Calculated properties

| Formula | Space group | System | Theory | Remark | Integrated spin magnetization in the atom's Voronoi volume [electrons] | Local s-channel spin population (PAW-sphere projection) [electrons] | p-orbital spin population in the atom's PAW sphere [electrons] | d contribution to the site's PAW-sphere spin magnetisation [electrons] |
|---|---|---|---|---|---|---|---|---|
| baddeleyite-type hafnium dioxide | - | Sc substitutional on Hf neighboring Cu in an interstitial position (Sc_Hf–Cuᵢ), charge -1, spin 1/2, about C1 symmetry, nucleus: Hf with 7 O at 2.08 to 2.26 Å and 1 Cu at 2.68 Å, 2.68 Å from the atom with the most spin | hybrid DFT (HSE06) | this charge is never the stable one | 0.103 | 0.001 | 0.002 | 0.088 |
| 3C-carborundum | #216 | Cu substitutional on Si (CuSi), 3C polytype, charge 0, spin 3/2, about Td symmetry, nucleus: Si with 4 C at 1.86 to 1.89 Å, 3.09 Å from the atom with the most spin, mean of 12 alike | hybrid DFT (HSE06) | - | 0.011 | -0.002 | -0.002 | 0.009 |